DFT results

We ran DFT-PBEsol on LiFeP [P4/nmm, tetragonal] (-1.5% uniaxial strain along [001]) and found that its density of states within about 0.2 eV of the Fermi level is 0.515 states/eV per atom, its energy relative to the unstrained cell is 1.056 meV/atom and its uniaxial stress, positive in tension is -1.688 GPa. When WReS3Se [P3m1, trigonal] is calculated with PBE+D3(BJ), the density of states within about 0.2 eV of the Fermi level is 0.478 states/eV per atom, the spin polarisation near the Fermi level is 16.29 %, the shear modulus (Hill average) is 30.49 GPa, the Young's modulus (Hill average) is 76.32 GPa, the elastic constant C11 is 127.0 GPa and the elastic constant C12 is 57.22 GPa. We ran DFT-PBEsol on PtReTe4 [P2/m, monoclinic] and found that its density of states within about 0.2 eV of the Fermi level is 0.669 states/eV per atom, its spin polarisation near the Fermi level is 9.92 % and its largest spin moment on one atom is 0.499 μB. When CoNi2Cu [R3m] is calculated with r2SCAN+rVV10, the density of states within about 0.2 eV of the Fermi level is 0.911 states/eV per atom, the mean Fermi velocity is 3.382 10⁵ m/s, the spin polarisation near the Fermi level is -68.45 % and the largest spin moment on one atom is 1.892 μB. When BaZrGe2 [Pmn21] (-2% uniaxial strain along [010]) is calculated with DFT (LDA), the density of states within about 0.2 eV of the Fermi level is 0.625 states/eV per atom, the energy relative to the unstrained cell is 3.098 meV/atom and the uniaxial stress, positive in tension is -2.005 GPa. When FePd2Ni3 [P4mm, tetragonal] is calculated with DFT (LDA), the density of states within about 0.2 eV of the Fermi level is 1.433 states/eV per atom, the spin polarisation near the Fermi level is -66.08 % and the largest spin moment on one atom is 2.651 μB. We ran DFT-PBE on Ta3Mo2C5 [Immm, orthorhombic] and found that its density of states within about 0.2 eV of the Fermi level is 0.457 states/eV per atom, its shear modulus (Hill average) is 194.3 GPa and its Young's modulus (Hill average) is 486.3 GPa. When platinum dialuminide [P4/mmm, tetragonal] is calculated with PW91, the density of states within about 0.2 eV of the Fermi level is 0.416 states/eV per atom and the mean Fermi velocity is 8.107 10⁵ m/s. We ran PBE+D3(BJ) on AuAlPI [R3m, rhombohedral] (on the lattice of AuAlPBr) and found that its density of states within about 0.2 eV of the Fermi level is 0.386 states/eV per atom and its mean Fermi velocity is 4.857 10⁵ m/s. When SbAlNP [R3m, rhombohedral] (on the lattice of GaAlNP) is calculated with DFT-PBEsol, the density of states within about 0.2 eV of the Fermi level is 0.397 states/eV per atom and the mean Fermi velocity is 5.245 10⁵ m/s. We ran DFT-PBE on PbSiBi2 [P3m1] and found that its density of states within about 0.2 eV of the Fermi level is 0.571 states/eV per atom. When TaNb2VN4 [R3m, rhombohedral] (at 4.5 GPa) is calculated with SCAN, the density of states within about 0.2 eV of the Fermi level is 0.578 states/eV per atom. We ran LAK on WMoNi2 [Pmm2, orthorhombic] (+0.8% biaxial strain in the (100) plane) and found that its density of states within about 0.2 eV of the Fermi level is 0.758 states/eV per atom, its energy relative to the unstrained cell is 2.286 meV/atom and its mean in-plane stress, positive in tension is 3.297 GPa. We ran DFT (LDA) on ZrWTe8 [P422, tetragonal] and found that its density of states within about 0.2 eV of the Fermi level is 0.306 states/eV per atom. When Cu2AgSn [Fm-3m, cubic] (+0.75% biaxial strain in the (001) plane) is calculated with DFT-PBEsol, the density of states within about 0.2 eV of the Fermi level is 0.216 states/eV per atom, the mean Fermi velocity is 12.29 10⁵ m/s, the energy relative to the unstrained cell is 0.286 meV/atom and the mean in-plane stress, positive in tension is 0.305 GPa. We ran DFT-PBE on ReMoS2Se2 [P3m1, trigonal] and found that its density of states within about 0.2 eV of the Fermi level is 0.486 states/eV per atom.